Calculated properties

We ran r²SCAN on Ga-site Mg near the a-SiO2/a-InGaZnO4 interface (2.7 Å into the amorphous InGaZnO4 from interface 1) (remark: one site in one model; the glass itself may hold the carrier; involves a charge at which the stack's own anions bond to each other; the same calculation in HSE06 missed its lab check) and found that its Fermi level above the amorphous InGaZnO4 VBM at which charge states +1 and -1 have equal formation energy is 0.29 eV.
When Ga-site Cu near the a-Al2O3/a-InGaZnO4 interface (0.5 Å into the amorphous InGaZnO4 from interface 2, at a site bonded to 5 O) is calculated with r²SCAN (remark: one site in one model; one charge is only metastable; the glass itself may hold the carrier), the Fermi level above the amorphous InGaZnO4 VBM at which charge states -1 and -2 have equal formation energy is 2.22 eV.